DFT results

r2SCAN+rVV10 predicts that rhombohedral TcGa31Sb8As24 (space group R3m, rhombohedral) has a modulus of rigidity (G) of 43 GPa and a Young's modulus (Y) of 106 GPa.
r2SCAN gives U2O2Se (space group P-3m1) a compression modulus of 103 GPa.
G0W0 from r2SCAN, before the exciton gives CdI2-type SiS2 (space group P-3m1) a one-shot GW bandgap before subtracting the exciton binding energy of 2.68 eV.
the study of a defect (r2SCAN, along one configuration coordinate) gives Sn-site Co (Co(Sn)) in monoclinic SnV4O12 (space group C2, monoclinic) a full width at half height of the defect luminescence band at 300 K of 0.54 eV and a Huang-Rhys factor of the defect of 7.4.